{"compound": "monoclinic Ru3Co", "space_group": "C2/m", "system": "(001) slab, 4.6 Å film", "method": "GGA-PBEsol", "DOS near EF (about ±0.2 eV) [states/eV per atom]": 1.530}
{"compound": "trigonal NiTeSe", "space_group": "P3m1", "system": "(11-20) slab, 9.3 Å film", "method": "GGA-PBE", "DOS near EF (about ±0.2 eV) [states/eV per atom]": 0.505}
{"compound": "1T-VTe2", "space_group": "P-3m1", "system": "sheet, 3 layers", "method": "LDA", "DOS near EF (about ±0.2 eV) [states/eV per atom]": 0.853, "maximum spin magnetic moment on a single atom [μB]": 0.000}
{"compound": "FeB-type TiSi", "space_group": "Pnma", "method": "GGA-PBE", "DOS near EF (about ±0.2 eV) [states/eV per atom]": 0.295}
{"compound": "Nb2CN", "space_group": "Pmmn", "system": "(010) surface, 8.8 Å film", "method": "GGA-PBEsol", "remark": "doubtful", "DOS near EF (about ±0.2 eV) [states/eV per atom]": 0.379}
{"compound": "tetragonal Hf4N3", "space_group": "I4/mmm", "system": "(100) slab, 11.2 Å film", "method": "GGA-PBEsol", "DOS near EF (about ±0.2 eV) [states/eV per atom]": 0.477}
{"compound": "monoclinic TiPtSe3Te", "space_group": "Cm", "system": "2D slab, 2 layers", "method": "rev-vdW-DF2", "DOS near EF (about ±0.2 eV) [states/eV per atom]": 0.232}
{"compound": "monoclinic TaW", "space_group": "P2/m", "system": "(010) slab, 20.4 Å film", "method": "r²SCAN", "DOS near EF (about ±0.2 eV) [states/eV per atom]": 0.772}